First-principles data

- Cr2ZrO8 in Pmn21: r2SCAN shifted to the HSE06 gap n (E ∥ a, λ = 589 nm) 2.14, real part of the refractive index for E ∥ b at 589 nm 2.13, refractive index n in the crystallographic c direction at λ = 589 nm 2.13
- CeB4O6(OH)2Cl in Cc: r2SCAN+U shifted to the HSE06 gap RI at 589 nm (7° from the c axis) 1.62, real part of the refractive index for E ∥ b at 589 nm 1.64, refractive index at 589 nm nearly normal to the bc plane 1.65
- Mn5Sn(PO4)6 in P1: r2SCAN+U shifted to the HSE06 gap RI at 589 nm (48° from the c axis) 1.93, refractive index at 589 nm for light polarized at 26° to b 1.97, index of refraction at 57° to the a-axis for a wavelength of 589 nm 2.02
- Ag3Mg2F7 in I4/mmm: r2SCAN shifted to the HSE06 gap refractive index for 589 nm light polarised normal to the c axis 1.63, refractive index n in the crystallographic c direction at λ = 589 nm 1.61
- ordered Zr0.5Ti0.5O2 in P2/c: r2SCAN shifted to the HSE06 gap RI at 589 nm (18° from the c axis) 2.26, real part of the refractive index for E ∥ b at 589 nm 2.26, index of refraction at 25° to the a-axis for a wavelength of 589 nm 2.40 [expt.: Zr0.5Ti0.5O2 (Pbcn): refractive index = 2.2 (film, at 500 nm)]
- Ce2TaNbN6 in P21/c: r2SCAN shifted to the HSE06 gap real part of the refractive index for E ∥ b at 589 nm 4.44, index of refraction at 3° to the a-axis for a wavelength of 589 nm 4.81, principal refractive index at 589 nm (axis nearly normal to the ab plane) 4.79
- C5H9NO5Rh in P-1: r2SCAN+rVV10 shifted to the HSE06 gap refractive index at 589 nm for light polarized at 33° to b 1.62, index of refraction at 32° to the a-axis for a wavelength of 589 nm 1.67, RI at 589 nm (44° from the c axis) 1.93
- CaY2Si3O10 in P-1: r2SCAN shifted to the HSE06 gap refractive index at 589 nm for light polarized at 19° to b 1.72, RI at 589 nm (35° from the c axis) 1.73, index of refraction at 41° to the a-axis for a wavelength of 589 nm 1.74
- Ba2ErInS5 in Cmc21: r2SCAN+rVV10 shifted to the HSE06 gap n (E ∥ a, λ = 589 nm) 2.45, real part of the refractive index for E ∥ b at 589 nm 2.40, refractive index n in the crystallographic c direction at λ = 589 nm 2.44
- Fr2Fe2Cl7 in Cm: r2SCAN+U+rVV10 shifted to the HSE06 gap RI at 589 nm (20° from the c axis) 1.74, real part of the refractive index for E ∥ b at 589 nm 1.75, index of refraction at 49° to the a-axis for a wavelength of 589 nm 2.41
- Cs2PdCrS4 in Fddd: r2SCAN+rVV10 shifted to the HSE06 gap n (E ∥ a, λ = 589 nm) 3.94, real part of the refractive index for E ∥ b at 589 nm 2.35, refractive index n in the crystallographic c direction at λ = 589 nm 2.77
- CoMnO4 in P-1: r2SCAN+U shifted to the HSE06 gap RI at 589 nm (51° from the c axis) 3.41, RI at 589 nm (43° from the c axis) 4.10, refractive index at 589 nm for light polarized at 34° to b 4.55
- LiPbGdSe3 in C2/m: r2SCAN+rVV10 shifted to the HSE06 gap RI at 589 nm (5° from the c axis) 3.08, real part of the refractive index for E ∥ b at 589 nm 3.37, refractive index at 589 nm nearly normal to the bc plane 3.51
- ZnPdPt2O6 in Cmmm: r2SCAN shifted to the HSE06 gap n (E ∥ a, λ = 589 nm) 2.91, real part of the refractive index for E ∥ b at 589 nm 2.97, refractive index n in the crystallographic c direction at λ = 589 nm 3.17
- Cs2AgBr3Cl in Amm2: r2SCAN+rVV10 shifted to the HSE06 gap n (E ∥ a, λ = 589 nm) 1.64, real part of the refractive index for E ∥ b at 589 nm 1.96, refractive index n in the crystallographic c direction at λ = 589 nm 1.81
- C14H20N2NiO8S2 in P-1: r2SCAN+rVV10 shifted to the HSE06 gap refractive index at 589 nm for light polarized at 3° to b 1.57, index of refraction at 29° to the a-axis for a wavelength of 589 nm 1.84, RI at 589 nm (30° from the c axis) 2.01
- K5CuO2S in P4/mmm: r2SCAN+rVV10 shifted to the HSE06 gap refractive index for 589 nm light polarised normal to the c axis 1.77, refractive index n in the crystallographic c direction at λ = 589 nm 1.79
- LiTlCdSe3 in Cm: r2SCAN+rVV10 shifted to the HSE06 gap real part of the refractive index for E ∥ b at 589 nm 2.94, index of refraction at 25° to the a-axis for a wavelength of 589 nm 3.02, RI at 589 nm (50° from the c axis) 3.05
- C13H10NO2P in C2: r2SCAN+rVV10 shifted to the HSE06 gap RI at 589 nm (4° from the c axis) 1.72, real part of the refractive index for E ∥ b at 589 nm 1.83, refractive index at 589 nm nearly normal to the bc plane 1.94
- MgBeSn2As4 in I-4: r2SCAN+rVV10 shifted to the HSE06 gap refractive index for 589 nm light polarised normal to the c axis 3.94, refractive index n in the crystallographic c direction at λ = 589 nm 3.84
- RbPbIO6 in P6322: r2SCAN shifted to the HSE06 gap refractive index for 589 nm light polarised normal to the c axis 1.90, refractive index n in the crystallographic c direction at λ = 589 nm 1.78
- RbCaNpBr6 in P-31c: r2SCAN+rVV10 shifted to the HSE06 gap refractive index for 589 nm light polarised normal to the c axis 1.72, refractive index n in the crystallographic c direction at λ = 589 nm 1.69
- C7H5NO4 in P-1: r2SCAN+rVV10 shifted to the HSE06 gap RI at 589 nm (44° from the c axis) 1.59, index of refraction at 28° to the a-axis for a wavelength of 589 nm 1.98, refractive index at 589 nm for light polarized at 17° to b 2.02
- LiTl3Pu2S6 in C2/m: r2SCAN+rVV10 shifted to the HSE06 gap RI at 589 nm (12° from the c axis) 3.09, real part of the refractive index for E ∥ b at 589 nm 3.33, index of refraction at 29° to the a-axis for a wavelength of 589 nm 3.45